{"formula": "InGaZnO4", "sg": "P2/m, #10", "case": "tin–vacancy complex (Sn_In–V_Zn), Ga and Zn ordered in rows, charge 0, spin 1/2, on the In site with 6 O at a mean 2.19 Å, about C1 symmetry", "xc": "r2SCAN on HSE06 geometries", "remark": "this charge is never the stable one", "integrated spin density summed over all Ga sites [electrons]": -0.02, "integrated spin density summed over all In sites [electrons]": 0.00, "integrated spin density summed over all O sites [electrons]": 1.00, "integrated spin density summed over all Sn sites [electrons]": 0.00, "integrated spin density summed over all Zn sites [electrons]": 0.02}
{"formula": "β-Ga2O3", "sg": "C2/m, #12", "case": "nitrogen substituting for oxygen, charge 0, spin 1/2, on the O site with 3 Ga at a mean 1.87 Å, about Cs symmetry", "xc": "r2SCAN on HSE06 geometries", "integrated spin density summed over all Ga sites [electrons]": -0.02, "integrated spin density summed over all N sites [electrons]": 0.87, "integrated spin density summed over all O sites [electrons]": 0.15}
{"formula": "alpha-GaN", "case": "nickel substituting for gallium, charge 0, spin 3/2, about C3v symmetry", "xc": "DD-PBE0 on HSE06 geometries", "integrated spin density summed over all Ga sites [electrons]": 0.06, "integrated spin density summed over all N sites [electrons]": 1.02, "integrated spin density summed over all Ni sites [electrons]": 1.91}